Formula  Case  Functional  Remark  Result
acetylacetone (enol) adsorbed on fluorinated β-Ga2O3(010), with 2.9 terminal F and 8.7 bridging F per nm²  coverage 0.73 per nm², intact  rev-vdW-DF2//r²SCAN+rVV10  not checked against measurements; the surface is metastable, as it has a lower form  adsorption energy E_ads (negative = exothermic) -1.70 eV
Ni(iPr-dad)2 adsorbed on Si-terminated NiSi2(111)  iPr-dad: 1,4-diisopropyl-1,4-diazabutadiene  optB88-vdW//rev-vdW-DF2  the same calculation in rev-vdW-DF2 missed its lab check  E_ads (negative if bound) -1.49 eV; formation energy taking Ni(s), CH4(g), NH3(g) and H2(g) as the reference states 13.91 eV
Si-terminated IrSi(011) slab (axes b < a < c) carrying adsorbed SiF3N(CH3)2  -  r²SCAN+rVV10//rev-vdW-DF2  the same calculation in rev-vdW-DF2 missed its lab check  E_ads (negative if bound) -1.27 eV; formation energy relative to CH4(g), NH3(g), SiH4(g), HF(g) and H2(g) -3.92 eV
iPrOH adsorbed on bare α-quartz SiO2(0001), closed by siloxane bridges  coverage 0.70 per nm², intact  RPBE-D3//r²SCAN+rVV10  not checked against measurements  adsorption energy E_ads (negative = exothermic) -0.34 eV
SiH4 adsorbed on F-terminated Si(111), with one F on each top Si atom  coverage 0.87 per nm², intact  RPA@PBEsol//r²SCAN+rVV10  not checked against measurements; an idealized termination  adsorption energy E_ads (negative = exothermic) -0.09 eV
OH adsorbed on hydroxylated monoclinic HfO2(-111), with 2.3 terminal OH and 2.3 bridging OH per nm²  coverage 0.76 per nm², intact  r²SCAN+rVV10  not checked against measurements  adsorption energy E_ads (negative = exothermic) -1.78 eV
butanal adsorbed on bare TiN(100)  coverage 0.86 per nm², intact  r²SCAN+rVV10  this method missed its lab check  adsorption energy E_ads (negative = exothermic) -1.60 eV
SiF2 adsorbed on the Mo (110) facet  -  r²SCAN+rVV10//rev-vdW-DF2  the same calculation in rev-vdW-DF2 missed its lab check  E_ads (negative if bound) -2.89 eV; formation energy relative to HF(g), SiH4(g) and H2(g) -3.75 eV
N adsorbed on a freestanding MoS2 monolayer  coverage 0.72 per nm²  r²SCAN+rVV10  not checked against measurements  adsorption energy E_ads (negative = exothermic) -1.12 eV; energy of adsorption from half an isolated N2 molecule 3.67 eV
atomic F adsorbed on Si-terminated C54-TiSi2(111)  -  RPBE//rev-vdW-DF2  the same calculation in rev-vdW-DF2 missed its lab check  E_ads (negative if bound) -4.68 eV; E_f (vs. HF(g), H2(g)) -0.99 eV
adsorbed CO on Rh(111) with preadsorbed Cl at 3.0 atoms/nm²  1.01 nm² cell  optB88-vdW//rev-vdW-DF2  the same calculation in rev-vdW-DF2 missed its lab check on clean surfaces  E_ads (negative if bound) -2.00 eV; ΔΔE_ads vs. clean surface (positive = weaker binding) 0.01 eV
AlH(CH3)F(ads) on RhAl(110) with Al/Rh termination  -  rev-vdW-DF2  this method missed its lab check  E_ads (negative if bound) -2.72 eV; formation energy taking Al(s), CH4(g), HF(g) and H2(g) as the reference states -3.00 eV
adsorbed SiF4 on the Mo–Si-terminated t-MoSi2(110) surface (t = tetragonal)  -  RPBE//rev-vdW-DF2  the same calculation in rev-vdW-DF2 missed its lab check  E_ads (negative if bound) 0.14 eV; formation energy relative to HF(g), SiH4(g) and H2(g) -4.49 eV
Al(CH3CH(CH2)CH3)Br2 adsorbed on Al-terminated Al3Ta(110)  -  r²SCAN+rVV10//rev-vdW-DF2  the same calculation in rev-vdW-DF2 missed its lab check  E_ads (negative if bound) -2.34 eV; formation energy taking Al(s), HBr(g), CH4(g) and H2(g) as the reference states -1.70 eV
bis(N,N'-diisopropylacetamidinato)iron adsorbed on hydroxylated α-Al2O3(0001), with 15.3 bridging OH per nm²  coverage 0.73 per nm², intact  ωB97M-V//r²SCAN+rVV10  not checked against measurements  adsorption energy E_ads (negative = exothermic) -1.38 eV
Co(CO)3(NO) on clean Ir(111)  coverage 0.98 per nm², intact  rev-vdW-DF2  the same calculation in r2SCAN+rVV10 missed its lab check; at best metastable, as a reacted form is lower in r2SCAN+rVV10  adsorption energy E_ads (negative = exothermic) -3.19 eV